DFT results

W2Be17 (space group R-3m) by r2SCAN+rVV10 → G 172 GPa, Young's modulus E 379 GPa